Computed values

According to r²SCAN, MgO7Sb2Zn (#5) has a mean distance from Mg to its 6 nearest neighbours of 2.160 Å and a mean distance from Zn to its 6 nearest neighbours of 2.183 Å.
At the HSE06 level, Mg2Nb2S7 (#12) shows a mean distance from Mg to its 6 nearest neighbours of 2.628 Å.
According to HSE06, BiCoK3MgO6 (#5) has a mean distance from Mg to its 6 nearest neighbours of 2.169 Å and a mean distance from Co to its 6 nearest neighbours of 2.184 Å.
At the r²SCAN level, Mg6SSe5 (#12) shows a mean distance from Mg to its 6 nearest neighbours of 2.715 Å.